Simulation summary

Formula	Space group	System	Method	Average volume per atom [Å³/atom]
trigonal Ni-Pt-Cu-Al compound Ni₂PtCu₄Al₃	P3m1	at a pressure of 4 GPa	r2SCAN meta-GGA	13.5